1. PdSeS(0 0 1) in P21/c, #14, 11.6 Å thick film: PBEsol surface energy 0.61 J/m²
2. Mg2Ag5 intermetallic in C2/m, #12, (0 0 1) surface plane, 19.8 Å thick film: MACE-MPA-0 (machine-learned potential) surface energy 0.92 J/m²
3. zinc oxide(10-10), 8.5 Å thick film: PBEsol surface energy 1.24 J/m²
4. hafnium tantalum carbide (HfTa2C3) in I4/mmm, #139, (0 0 1) surface plane, 20.2 Å thick film: vdW-DF-cx (remark: doubtful: it includes the strain energy of another functional's geometry) surface energy 2.12 J/m²
5. HfPtGe2 in Pmn21, (100) surface, 7.7 Å film: PET-OMAD-S (machine-learned potential) surface energy 1.45 J/m²
6. IGZO(11-20) in R3m, #160, 8.4 Å thick film: r2SCAN surface energy 1.25 J/m²
7. nickel(3 1 1), 9.4 Å thick film: MACE-MPA-0 (machine-learned potential) surface energy 3.18 J/m²; vs experiment: Ni (Fm-3m): mean surface energy = 2.28 J/m² (solid-vapor surface)
8. zinc-blende titanium carbide(1 1 0), 11.6 Å thick film: PBEsol surface energy 2.06 J/m²; vs experiment: TiC (Fm-3m): mean surface energy = 1.19 J/m² (face)